Computed values

With LDA, we obtain for Ca2SF2 [P-3m1] an electron band mass of 0.67 m₀.
Calculations on Sr2Bi2O2S3 [C2/m] with r²SCAN yield an electron band mass of 0.42 m₀.
Calculations on CSe2 [P42/mnm] (at 4.5 GPa) with GLLB-SC yield an electron band mass of 0.56 m₀.
With BEEF-vdW, we obtain for C10H4Cl5NO2S [P-1] an electron band mass of 5.90 m₀.
Calculations on tetragonal HfO2 (+0.8% strain applied along the [110] axis) with PBEsol (remark: doubtful: the result may have an error that comes from the set-up or the analysis) yield an electron band mass of 0.79 m₀.
With PBEsol, we obtain for cubic K2SiF6 [Fm-3m] an electron band mass of 0.56 m₀.
Calculations on Cd4MgSTe4 [R3m] with r²SCAN yield an electron band mass of 0.15 m₀.
With PBEsol, we obtain for Rb4TaNb3N8 [P-4] an electron band mass of 0.58 m₀.